Crystal & Symmetry & Case & Theory & Remark & Result \\
\hline
InGaSSe & - & sheet, -1.5% biaxial strain in its plane & LDA & doubtful & ionization energy 5.68 eV \\
Ru$_{2}$CTe & Pmn2$_{1}$, orthorhombic & (001)-plane biaxial strain: -0.8% & PBE & - & cell volume per atom 15.6 Å3/atom \\
ordered Si$_{0.5}$Ge$_{0.5}$ & P6$_{3}$/mmc, hexagonal & - & SCAN & - & density of states within about 0.2 eV of the Fermi energy 0.346 states/eV per atom; mean Fermi velocity ⟨v$_{F}$⟩ 11.63 10⁵ m/s \\
ordered Sn$_{0.25}$Ge$_{0.75}$ & P$\bar{3}$m1, trigonal & (0001)-plane biaxial strain: +3% & PBEsol & - & strain energy 18.70 meV/atom; mean in-plane stress (negative in compression) 3.667 GPa \\